Crystal  Case  Theory  p-orbital spin population in the atom's PAW sphere [electrons]
monoclinic hafnium oxide  Fe interstitial, charge +3, spin 3/2, about Ci symmetry, nucleus: O with 1 Fe at 1.81 Å and 3 Hf at 2.19 to 2.29 Å, 1.81 Å from the atom with the most spin, mean of 2 alike  HSE06 hybrid DFT  0.045